With DFT-r2SCAN, we obtain for B2 Ba1 Mg1 S6 Sr1 (space group Cm) an average electronic part of the relative permittivity of 4.679 and a directionally averaged long-wavelength refractive index of 2.163.
Calculations on CdIn2PbCl6 (space group R3) with DFT (LDA) yield an average electronic part of the relative permittivity of 4.361, a directionally averaged long-wavelength refractive index of 2.088 and a Δn (n_e − n_o) of -0.044.
Calculations on I4 Li3 Tl1 (space group Cmmm) with DFT-PBEsol yield an average electronic part of the relative permittivity of 4.932 and a directionally averaged long-wavelength refractive index of 2.221.
Calculations on zircon ScVO4 with AM05 yield an average electronic part of the relative permittivity of 5.072, a directionally averaged long-wavelength refractive index of 2.252 and a Δn (n_e − n_o) of 0.207.
Calculations on Cs1 Ge2 H6 Na1 (space group Pm) with DFT-PBEsol yield an average electronic part of the relative permittivity of 3.718 and a directionally averaged long-wavelength refractive index of 1.928.
Calculations on Mg2AuGaS4 (space group I-42m) with DFT-PBEsol yield an average electronic part of the relative permittivity of 6.328, a directionally averaged long-wavelength refractive index of 2.516 and a Δn (n_e − n_o) of -0.176.
With r²SCAN+D3(BJ)-ATM, we obtain for N2 Ti1 Zn1 (space group P3m1) an average electronic part of the relative permittivity of 10.71 and a directionally averaged long-wavelength refractive index of 3.272.
With DFT-r2SCAN, we obtain for As4 Ba1 Mg2 Sr3 (space group Cm) an average electronic part of the relative permittivity of 7.611 and a directionally averaged long-wavelength refractive index of 2.759.